splitting of an AlF adsorbate into aluminum and fluorine adatoms on the Al3Ti(110) face terminated by its aluminum layer | harmonic transition-state theory on RPBE//rev-vdW-DF2 | log₁₀ of the forward rate constant k_f (s⁻¹) at 200 °C 4.6 | log₁₀ of the forward rate constant k_f (s⁻¹) at 300 °C 6.0 | log₁₀ of the forward rate constant k_f (s⁻¹) at 400 °C 7.0 | log10(k_rev/s⁻¹) at 300 °C, per site at unit coverages 9.8 | log10 of the reactive sticking coefficient at 300 °C 0.0
AlHF* → AlH* + F* on Ru(0001) | harmonic transition-state theory on optB88-vdW//rev-vdW-DF2 (remark: the same calculation in rev-vdW-DF2 missed its lab check on barriers) | log₁₀ of the forward rate constant k_f (s⁻¹) at 200 °C -7.6 | log₁₀ of the forward rate constant k_f (s⁻¹) at 300 °C -4.0 | log₁₀ of the forward rate constant k_f (s⁻¹) at 400 °C -1.5 | log10(k_rev/s⁻¹) at 300 °C, per site at unit coverages 11.7
reaction ZrCpCl2* → ZrCpCl* + Cl* on Si-terminated ZrSi2(021) (axes c < a < b) | harmonic transition-state theory on rev-vdW-DF2 (remark: this method missed its lab check on barriers) | log₁₀ of the forward rate constant k_f (s⁻¹) at 200 °C 4.5 | log₁₀ of the forward rate constant k_f (s⁻¹) at 300 °C 6.0 | log₁₀ of the forward rate constant k_f (s⁻¹) at 400 °C 7.0 | log10(k_rev/s⁻¹) at 300 °C, per site at unit coverages 6.6
Ta(CH3)Cl2_ads → Ta(CH3)Cl_ads + Cl_ads on aluminum-terminated Al3Ta(110) | harmonic transition-state theory on optB88-vdW//rev-vdW-DF2 (remark: the same calculation in rev-vdW-DF2 missed its lab check on barriers) | log₁₀ of the forward rate constant k_f (s⁻¹) at 200 °C 8.3 | log₁₀ of the forward rate constant k_f (s⁻¹) at 300 °C 9.1 | log₁₀ of the forward rate constant k_f (s⁻¹) at 400 °C 9.8 | log10(k_rev/s⁻¹) at 300 °C, per site at unit coverages 9.6
CH3C(O)O* + O* → CH2C(O)O* + OH* on Mo(321) | harmonic transition-state theory on r²SCAN+rVV10//rev-vdW-DF2 (remark: the same calculation in rev-vdW-DF2 missed its lab check on barriers) | log₁₀(k_1/s⁻¹), forward step, per site with θ = 1 for each adsorbed reactant, T = 200 °C -0.3 | log₁₀(k_1/s⁻¹), forward step, per site with θ = 1 for each adsorbed reactant, T = 300 °C 1.7 | log₁₀(k_1/s⁻¹), forward step, per site with θ = 1 for each adsorbed reactant, T = 400 °C 3.2 | log10(k_rev/s⁻¹) at 300 °C, per site at unit coverages 5.9
reaction Ti(CH3CH(CH3)O)4(NH)* → Ti(CH3CH(CH3)O)3(NH)* + CH3CH(CH3)O* on N/Ti-terminated TiN(100) | harmonic transition-state theory on RPBE//rev-vdW-DF2 | log₁₀ of the forward rate constant k_f (s⁻¹) at 200 °C 4.1 | log₁₀ of the forward rate constant k_f (s⁻¹) at 300 °C 5.6 | log₁₀ of the forward rate constant k_f (s⁻¹) at 400 °C 6.7 | log10(k_rev/s⁻¹) at 300 °C, per site at unit coverages 3.0
MoO2Cl2* + SiI3* → MoO2Cl* + SiClI3* step on the (110) surface of Mo3Si with Si termination | harmonic transition-state theory on optB88-vdW//rev-vdW-DF2 (remark: the same calculation in rev-vdW-DF2 missed its lab check on barriers; close to its periodic image, so may depend on the cell's size; further bonds break past the saddle) | log₁₀(k_1/s⁻¹), forward step, per site with θ = 1 for each adsorbed reactant, T = 200 °C 4.8 | log₁₀(k_1/s⁻¹), forward step, per site with θ = 1 for each adsorbed reactant, T = 300 °C 6.2 | log₁₀(k_1/s⁻¹), forward step, per site with θ = 1 for each adsorbed reactant, T = 400 °C 7.2 | log10(k_rev/s⁻¹) at 300 °C, per site at unit coverages 6.8
CH3C(CH2)N* + O* → CH3C(CH)N* + OH* on Ni(111) | harmonic transition-state theory on rev-vdW-DF2 (remark: this method missed its lab check on barriers) | log₁₀(k_1/s⁻¹), forward step, per site with θ = 1 for each adsorbed reactant, T = 200 °C 1.5 | log₁₀(k_1/s⁻¹), forward step, per site with θ = 1 for each adsorbed reactant, T = 300 °C 3.5 | log₁₀(k_1/s⁻¹), forward step, per site with θ = 1 for each adsorbed reactant, T = 400 °C 5.0 | log10(k_rev/s⁻¹) at 300 °C, per site at unit coverages 4.6
elementary step SiH3Br* + * → SiH2Br* + H* on tetragonal MoSi2(112) with Si termination | harmonic transition-state theory on rev-vdW-DF2 (remark: this method missed its lab check on barriers) | log₁₀ of the forward rate constant k_f (s⁻¹) at 200 °C 7.4 | log₁₀ of the forward rate constant k_f (s⁻¹) at 300 °C 8.1 | log₁₀ of the forward rate constant k_f (s⁻¹) at 400 °C 8.6 | log10(k_rev/s⁻¹) at 300 °C, per site at unit coverages -0.8 | log10 of the reactive sticking coefficient at 300 °C -4.1
bond scission of adsorbed RuH2(PF3)2 that gives RuH2(PF3)* and PF3* on the Al-terminated (100) surface of RuAl | harmonic transition-state theory on optB88-vdW//rev-vdW-DF2 (remark: the same calculation in rev-vdW-DF2 missed its lab check on barriers) | log₁₀ of the forward rate constant k_f (s⁻¹) at 200 °C -3.1 | log₁₀ of the forward rate constant k_f (s⁻¹) at 300 °C 0.0 | log₁₀ of the forward rate constant k_f (s⁻¹) at 400 °C 2.1
elementary step Al(CH3)3* + TiF4* → Al(CH3)3F* + TiF3* on the Al-terminated (110) surface of γ-TiAl | harmonic transition-state theory on optB88-vdW//rev-vdW-DF2 (remark: the same calculation in rev-vdW-DF2 missed its lab check on barriers; a much lower path may exist; only an estimate, as no saddle converged; further bonds break past the saddle) | log₁₀(k_1/s⁻¹), forward step, per site with θ = 1 for each adsorbed reactant, T = 200 °C -5.0 | log₁₀(k_1/s⁻¹), forward step, per site with θ = 1 for each adsorbed reactant, T = 300 °C -1.9 | log₁₀(k_1/s⁻¹), forward step, per site with θ = 1 for each adsorbed reactant, T = 400 °C 0.3 | log10(k_rev/s⁻¹) at 300 °C, per site at unit coverages 1.9
the reaction CH2C* → CH2* + C* on Ni-terminated δ-Ni2Si(100) (axes b < a < c) | harmonic transition-state theory on optB88-vdW//rev-vdW-DF2 (remark: the same calculation in rev-vdW-DF2 missed its lab check on barriers) | log₁₀ of the forward rate constant k_f (s⁻¹) at 200 °C -4.6 | log₁₀ of the forward rate constant k_f (s⁻¹) at 300 °C -1.6 | log₁₀ of the forward rate constant k_f (s⁻¹) at 400 °C 0.5 | log10(k_rev/s⁻¹) at 300 °C, per site at unit coverages 8.3
bond scission of adsorbed CHOH that gives CH* and OH* on the Si-terminated (111) surface of CoSi2 | harmonic transition-state theory on optB88-vdW//rev-vdW-DF2 (remark: the same calculation in rev-vdW-DF2 missed its lab check on barriers) | log₁₀ of the forward rate constant k_f (s⁻¹) at 200 °C 8.3 | log₁₀ of the forward rate constant k_f (s⁻¹) at 300 °C 9.0 | log₁₀ of the forward rate constant k_f (s⁻¹) at 400 °C 9.6 | log10(k_rev/s⁻¹) at 300 °C, per site at unit coverages 4.9
O3(ads) → O2(ads) + O(ads) on Ir(111) at an O precoverage of 9.7 nm⁻², slab cell with a surface area of 1.03 nm² | harmonic transition-state theory on optB88-vdW//rev-vdW-DF2 (remark: the same calculation in rev-vdW-DF2 missed its lab check on clean surfaces' barriers; the layer rearranges into a higher form than its reference, and a lower one may exist; it may split as it lands; the search may have missed a lower arrangement of the layer; the barrier may be too low, as DFT didn't follow the whole path) | log₁₀ of the forward rate constant k_f (s⁻¹) at 200 °C 12.7 | log₁₀ of the forward rate constant k_f (s⁻¹) at 300 °C 12.7 | log₁₀ of the forward rate constant k_f (s⁻¹) at 400 °C 12.8
the reaction Mo(NH2)F4* → Mo(NH2)F3* + F* on Mo/N-terminated β-Mo2N(001) | harmonic transition-state theory on RPBE//rev-vdW-DF2 | log₁₀ of the forward rate constant k_f (s⁻¹) at 200 °C 5.3 | log₁₀ of the forward rate constant k_f (s⁻¹) at 300 °C 6.7 | log₁₀ of the forward rate constant k_f (s⁻¹) at 400 °C 7.7 | log10(k_rev/s⁻¹) at 300 °C, per site at unit coverages 4.3
fragmentation of surface-bound SiI2N(CH3)2 into surface-bound N(CH3)2 and SiI2 on the Si-terminated (021) plane of C49-type TiSi2 (a shortest, b longest) | harmonic transition-state theory on rev-vdW-DF2 (remark: this method missed its lab check on barriers; the saddle has no imaginary mode on a rigid slab; further bonds break past the saddle) | log₁₀ of the forward rate constant k_f (s⁻¹) at 200 °C 9.1 | log₁₀ of the forward rate constant k_f (s⁻¹) at 300 °C 9.8 | log₁₀ of the forward rate constant k_f (s⁻¹) at 400 °C 10.3
reaction Al(CH3CH(CH2)CH3)3* → Al(CH3CH(CH2)CH3)2* + CH3CH(CH2)CH3* on Al-terminated θ-CuAl2(001) precovered with 1.6 acac per nm², 1.83 nm² cell, acac: acetylacetonate | harmonic transition-state theory on RPBE//rev-vdW-DF2 (remark: only an estimate, as no saddle converged; may be too fast, as any rise to the separated fragments isn't counted; the reactant is unbound in this method, so this means little) | log₁₀ of the forward rate constant k_f (s⁻¹) at 200 °C 12.0 | log₁₀ of the forward rate constant k_f (s⁻¹) at 300 °C 12.1 | log₁₀ of the forward rate constant k_f (s⁻¹) at 400 °C 12.2
transfer of an hfac ligand from adsorbed CuO(hfac) to the Cu(111) surface to leave adsorbed CuO, hfac: hexafluoroacetylacetonate | harmonic transition-state theory on optB88-vdW//rev-vdW-DF2 (remark: the same calculation in rev-vdW-DF2 missed its lab check on barriers) | log₁₀ of the forward rate constant k_f (s⁻¹) at 200 °C 3.2 | log₁₀ of the forward rate constant k_f (s⁻¹) at 300 °C 4.9 | log₁₀ of the forward rate constant k_f (s⁻¹) at 400 °C 6.1 | log10(k_rev/s⁻¹) at 300 °C, per site at unit coverages 12.1
NO* → N* + O* on the Si-terminated IrSi(011) surface (b < a < c setting) | harmonic transition-state theory on RPBE//rev-vdW-DF2 | log₁₀ of the forward rate constant k_f (s⁻¹) at 200 °C 8.8 | log₁₀ of the forward rate constant k_f (s⁻¹) at 300 °C 9.6 | log₁₀ of the forward rate constant k_f (s⁻¹) at 400 °C 10.1 | log10(k_rev/s⁻¹) at 300 °C, per site at unit coverages 2.8
NH2NH* → NHNH* + H* on Rh(111) | harmonic transition-state theory on optB88-vdW//rev-vdW-DF2 (remark: the same calculation in rev-vdW-DF2 missed its lab check on barriers) | log₁₀ of the forward rate constant k_f (s⁻¹) at 200 °C 4.0 | log₁₀ of the forward rate constant k_f (s⁻¹) at 300 °C 5.7 | log₁₀ of the forward rate constant k_f (s⁻¹) at 400 °C 6.9 | log10(k_rev/s⁻¹) at 300 °C, per site at unit coverages 6.2
CH3N(CH)CH2CN(CH2)CH3* → CH3N(CH)CH2CN(CH)CH3* + H* on Co(0001) | harmonic transition-state theory on rev-vdW-DF2 (remark: this method missed its lab check on barriers; the program warned about an electronic state) | log₁₀ of the forward rate constant k_f (s⁻¹) at 200 °C 9.2 | log₁₀ of the forward rate constant k_f (s⁻¹) at 300 °C 9.9 | log₁₀ of the forward rate constant k_f (s⁻¹) at 400 °C 10.4 | log10(k_rev/s⁻¹) at 300 °C, per site at unit coverages 7.8
formation of SiH3* and H* from SiH4* on the Co/Si-terminated CoSi(100) slab with Cl preadsorbed at an areal density of 8.5 nm⁻², slab cell with a surface area of 1.17 nm² | harmonic transition-state theory on rev-vdW-DF2 (remark: this method missed its lab check on clean surfaces' barriers; the surface itself rearranges) | log₁₀ of the forward rate constant k_f (s⁻¹) at 200 °C 1.8 | log₁₀ of the forward rate constant k_f (s⁻¹) at 300 °C 3.3 | log₁₀ of the forward rate constant k_f (s⁻¹) at 400 °C 4.3 | log10(k_rev/s⁻¹) at 300 °C, per site at unit coverages 7.9 | base-10 logarithm of the reaction probability per incident gas molecule at 300 °C, if not blocked by the layer -8.8
elementary step WOCl3* + * → WCl3* + O* on tetragonal WSi2(112) with Si termination | harmonic transition-state theory on optB88-vdW//rev-vdW-DF2 (remark: the same calculation in rev-vdW-DF2 missed its lab check on barriers; the surface itself rearranges; the saddle has no imaginary mode on a rigid slab; further bonds break past the saddle) | log₁₀ of the forward rate constant k_f (s⁻¹) at 200 °C 10.3 | log₁₀ of the forward rate constant k_f (s⁻¹) at 300 °C 10.8 | log₁₀ of the forward rate constant k_f (s⁻¹) at 400 °C 11.1 | log10(k_rev/s⁻¹) at 300 °C, per site at unit coverages 2.0
reaction SiF* → F* + Si* on Ni/Si-terminated NiSi(010) (axes b < a < c) | harmonic transition-state theory on optB88-vdW//rev-vdW-DF2 (remark: the same calculation in rev-vdW-DF2 missed its lab check on barriers) | log₁₀ of the forward rate constant k_f (s⁻¹) at 200 °C 4.4 | log₁₀ of the forward rate constant k_f (s⁻¹) at 300 °C 5.8 | log₁₀ of the forward rate constant k_f (s⁻¹) at 400 °C 6.8 | log10(k_rev/s⁻¹) at 300 °C, per site at unit coverages 6.3